compound, case, method, remark, mean ICOHP for F-Al pairs where the added F binds to 2 Al [eV], "mean ICOBI per F–Al bond, added F with 2 Al neighbors"
"rearranged form of fluorinated α-Al2O3(1-102), with terminal F and bridging F, after replacing 2.5 O per nm² by 2 F each", lateral cell area of 1.22 nm², r2SCAN+rVV10, "a rebuilt layer, which a real surface needn't reach; from a provisional projection", -5.22, 0.38